Computed values

Q: What does r²SCAN+SOC give for TaIr₂Cu (space group No. 139) (remark: doubtful: it includes the strain energy of another functional's geometry)?
A: The formation enthalpy is -0.49 eV/atom.

Q: What does r²SCAN+rVV10 give for BaCaPb (space group P4/nmm)?
A: The hole conductivity effective mass (directional harmonic mean) is 0.310 m_0.

Task: estimate the HISS result for the (100) surface of Ag4In5 (space group C2/m) (15.0 Å film) (remark: doubtful).
Answer: N(E) within ~0.2 eV of E_F 0.355 states/eV per atom

Task: estimate the optPBE-vdW result for ScTi₄Ir₅ (space group No. 123) (remark: doubtful: it includes the strain energy of another functional's geometry).
Answer: formation enthalpy -0.91 eV/atom

Q: What does DFT (PBEsol) give for ScHf₂Zr₃N₆ (space group No. 12)?
A: The V/N is 11.5 Å3/atom.

Task: estimate the DFT (r2SCAN) result for the (11-20) surface of LaTlSeTe (space group R3m) (11.2 Å film).
Answer: valence band maximum below the vacuum level 4.36 eV

Task: estimate the r²SCAN+SOC result for As_Ir in Nb₃Ir (space group No. 223) (1 in 8) (remark: doubtful: it includes the strain energy of another functional's geometry).
Answer: ΔE_sub 0.62 eV

Task: estimate the hybrid DFT (HSE06) result for IrCo₆Ni (space group No. 187) (remark: doubtful: the run may have ended in a false, metastable or unconverged electronic or spin state).
Answer: N(E) within ~0.4 eV of E_F 0.449 states/eV per atom, spin polarization near E_F -52.29 % and maximum local spin moment 2.094 Bohr magnetons